Simulation summary

compound	case	functional	remark	core-level Al 2p3/2 binding-energy shift (relative to the substrate's own line) [eV]
pristine (0001) facet of α-phase Al2O3	Al atom (bonded to 3 Cl, and to 3 O of the surface) of intact adsorbed AlCl3, adsorbed at an areal density of 0.73/nm²	PBEsol ΔSCF on r2SCAN+rVV10 geometries	its lab check passed, but had no case like this	1.90